First-principles data

Formula, Symmetry, System, Theory, Maximum host-atom displacement [Å]
GeSi9, Cm, "neutral Cu interstitial, 30-atom cell", DFT-PBEsol, 0.074